[LAK] alpha-WB (space group I4_1/amd, #141) (remark: not checked against measurements): Fermi surface area (both spin channels included) = 29.3 Å⁻², ⟨v_F⟩ = 7.70 ×10⁵ m/s, density of states at the Fermi level = 0.268 states/(eV atom)
[HSE] Ca2Pt2Cd (space group Immm, #71) (remark: not checked against measurements): Fermi surface area (both spin channels included) = 20.9 Å⁻², ⟨v_F⟩ = 9.06 ×10⁵ m/s, density of states at the Fermi level = 0.336 states/(eV atom)